First-principles data

1. LiNbO3 (#2): r²SCAN+D3(BJ) mean electronic dielectric constant ε∞ 3.953, orientationally averaged refractive index in the long-wavelength limit 1.988 [experimental value: LiNbO3 (R3c): electronic permittivity = 4.5 (single crystal, at 1060 nm, square of refractive index at 1.06 um), refractive index = 2.2 (average index)]
2. ordered Cd2Si0.5Ge0.5O4 (#216): MACE-MPA-0 (machine-learned potential) (remark: without LO-TO splitting) maximum zone-center phonon frequency (no LO-TO splitting) 734 cm-1
3. Cu2In (I4/mmm): HSE06 hybrid DFT calculated band-gap energy 0.00 eV
4. Be2GeTiP4 (#82): HSE06 hybrid DFT theoretical density 3.027 g/cm³, mean nearest-neighbor separation 2.229 angstrom, lattice parameter along the a axis 5.219 angstrom, lattice constant c 10.57 angstrom, average of the 4 shortest interatomic distances from the Ti site 2.385 angstrom
5. LuOsSi3 (I4mm), on the lattice of LaOsSi3: MACE-MPA-0 (machine-learned potential) (remark: without LO-TO splitting) maximum zone-center phonon frequency (no LO-TO splitting) 375 cm-1
6. AgTlSe2O8 (#12): DFT-LDA (remark: doubtful: the gap is so narrow that the bands may be crossed or inverted) calculated minimum vertical band gap 0.252 eV
7. GdMnFeSi2 (#119): DFT (PBEsol) lattice parameter along the a axis 3.859 angstrom, lattice constant c 10.07 angstrom, theoretical density 7.177 g/cm³, mean nearest-neighbor separation 2.448 angstrom, mean nearest-neighbour (NN) distance of gadolinium for a coordination number of 16 3.087 angstrom
8. Sc2InAl3N6 (P-3m1): PET-OMAD-S+D3(BJ) (machine-learned potential) lowest Γ-point phonon frequency excluding acoustic modes (imaginary reported as negative) 97.97 cm-1, average lattice thermal conductivity at room temperature 15.01 W m⁻¹ K⁻¹, basal-plane (⊥ c) lattice thermal conductivity at room temperature 16.51 W m⁻¹ K⁻¹, lattice thermal conductivity κL along c at room temperature 12.02 W m⁻¹ K⁻¹, lattice thermal conductivity (κxx + κyy + κzz)/3 at room temperature with one isotope per element 15.02 W m⁻¹ K⁻¹